r²SCAN+D3(BJ) predicts that a two-dimensional (2D) nanosheet of InSbSTe2 (space group Pm, #6) (layer count 1) has an E_form of -0.30 eV/atom.
HSE06 predicts that Zr5NO2 (space group C2/c) (remark: doubtful: it includes the strain energy of another functional's geometry) has an E_form of -1.86 eV/atom.
WC predicts that BaCa3Zn2N2Sb2 (space group Pm, #6) has an E_form of -0.91 eV/atom.
PET-MAD-S 1.6+D3(BJ) (machine-learned potential) predicts that Li2ZnSiSeSTe2 (space group P1, #1) has an E_form of -0.85 eV/atom.
MACE-MPA-0 (machine-learned potential) gives Cs2Li2TiSe4 (space group C222, #21) an E_form of -1.32 eV/atom.
r²SCAN gives GeSe2 (space group Fdd2, #43) (remark: doubtful: it includes the strain energy of another functional's geometry) an E_form of -0.30 eV/atom. Experiment gives GeSe2 (phase not stated) a formation enthalpy of -93.2 kJ/mol (298.15 K).
LDA gives Cs3RbBr4F4 (space group Amm2) (remark: doubtful: it includes the strain energy of another functional's geometry) an E_form of -2.05 eV/atom.
LDA predicts that In4Ga4As3Sb5 (space group Cm, #8) has an E_form of -0.15 eV/atom.
PET-OMAD-S (machine-learned potential) predicts that ordered MgS0.8Te0.2 (space group I4/m, #87) has an E_form of -1.31 eV/atom.
MACE-MPA-0 (machine-learned potential) gives K2Ir2Te3Se (space group Cm, #8) an E_form of -0.52 eV/atom.
PBEsol predicts that ordered Sn0.6Si0.1Ge0.3 (space group Imm2, #44) has an E_form of 0.08 eV/atom.
BEEF-vdW gives Cu10Sn3 (space group P63/m) (remark: doubtful: it includes the strain energy of another functional's geometry) an E_form of 0.03 eV/atom.
BLYP gives Sr2Zn3Al (space group P-6m2, #187) (remark: doubtful: it includes the strain energy of another functional's geometry) an E_form of -0.37 eV/atom.
SCAN gives GaSi3C3N (space group Pm, #6) (remark: doubtful: it includes the strain energy of another functional's geometry) an E_form of -0.39 eV/atom.
PET-OMat-S (machine-learned potential) predicts that Ta3Cr2Mn (space group Cmmm) has an E_form of -0.13 eV/atom.
PET-OMat-S (machine-learned potential) gives InAu3Sn (space group Pmmn, #59) an E_form of -0.17 eV/atom.